{"compound": "Ru(0001) fully covered with fcc-site H", "system": "surface Ru atom (bonded to 2 H and 9 Ru, and to C of the adsorbate; 0.1 Å above the adsorbate-free surface's top heavy atom) beside intact adsorbed 3-hexyne, at a coverage of 0.99/nm²", "method": "RPBE ΔSCF on r2SCAN+rVV10 geometries", "remark": "its lab check passed, but had no case like this; at best metastable, as a reacted form is lower; a bond of the surface opens", "binding energy of the Ru 3d5/2 photoemission line (zero at the Fermi level, calibrated using one measured line) [eV]": 279.95, "ΔBE(Ru 3d5/2) vs. the substrate peak [eV]": -0.04}